Computed values

1. the reaction Ru(CH3)Cp(CO)* → Ru(CH3)(CO)* + (Cp)* on Ru(0001): rev-vdW-DF2 (remark: DFT didn't follow the whole path) Ru-C distance in the transition state (breaking bond) 2.16 Å, magnitude of the transition state's imaginary frequency (rigid slab) 27 cm-1, net Bader charge on the adsorbate in the transition state -0.59 e, zero-point correction to the forward barrier -0.05 eV
2. reaction Ru(Me-amd)(CO)2* → Ru(Me-amd)(CO)* + CO* on Ru/Si-terminated CsCl-type RuSi(110), Me-amd: N,N'-dimethylacetamidinate: rev-vdW-DF2 Ru-C distance in the transition state (breaking bond) 2.50 Å, magnitude of the transition state's imaginary frequency (rigid slab) 100 cm-1, net Bader charge on the adsorbate in the transition state -0.57 e, zero-point correction to the forward barrier -0.10 eV
3. transfer of CH2C(CH)CH2 from adsorbed Ru(CH2C(CH)CH2) onto the Al-terminated RuAl(100) surface leaving Ru as an adatom: rev-vdW-DF2 Ru-C distance in the transition state (breaking bond) 2.73 Å, magnitude of the transition state's imaginary frequency (rigid slab) 99 cm-1, net Bader charge on the adsorbate in the transition state -3.55 e, zero-point correction to the forward barrier 0.00 eV